{"formula": "AlN", "case": "2D sheet", "xc": "DFT-HSE06", "computed E_gap [eV]": 4.1}
{"formula": "TaTe4", "sg": "P4/mcc, #124", "xc": "PET-OMAD-S (machine-learned potential)", "elastic constant C44 [GPa]": 12.48}
{"formula": "Cr4Zr3Tb6C", "sg": "P63/mmc, #194", "xc": "DFT-PBE", "lattice constant a [Å]": 9.005, "cell parameter along the c axis [Å]": 8.884}
{"formula": "Ge3Si3N8", "sg": "R3, #146", "case": "(10-10)-plane biaxial strain: +1%", "xc": "DFT-PBEsol", "electron effective mass [m_0]": 0.34}
{"formula": "TaAs", "sg": "I41md, #109", "xc": "DFT-PBE", "mean atomic volume [A^3/atom]": 18}
{"formula": "NiPdCoMn", "sg": "Pmmm, #47", "xc": "DFT-PBEsol", "mean density of states in a window of roughly ±0.2 eV centred on EF [states/eV per atom]": 1.264, "degree of spin polarisation around EF [%]": -9.49, "maximum local spin moment [Bohr magnetons]": 3.129}
{"formula": "ScSi2TaO8", "sg": "I-4m2, #119", "case": "under uniaxial strain of -1% in the [001] direction", "xc": "MACE-MPA-0+D3(BJ) (machine-learned potential)", "mean atomic volume [A^3/atom]": 11}
{"formula": "Hg2SSe", "sg": "R-3m", "xc": "DFT (LDA)", "lowest zone-centre optic mode frequency (negative when imaginary) [cm-1]": -46.03}
{"formula": "TaZrGe2", "sg": "P4/mmm, #123", "xc": "MACE-MPA-0 (machine-learned potential)", "remark": "without LO-TO splitting", "top zone-centre optical mode [cm-1]": 244}
{"formula": "FeCoNi2Si8", "sg": "Cm", "xc": "AM05", "mean density of states in a window of roughly ±0.4 eV centred on EF [states/eV per atom]": 0.303}
{"formula": "PtHfSe4", "sg": "C2/m, #12", "xc": "DFT (LDA)", "mean density of states in a window of roughly ±0.2 eV centred on EF [states/eV per atom]": 0.191}
{"formula": "MgCdSSe", "sg": "P3m1, #156", "case": "+1.5% axial strain along [1-100] at fixed cross-section", "xc": "DFT-r2SCAN", "electron effective mass [m_0]": 0.18}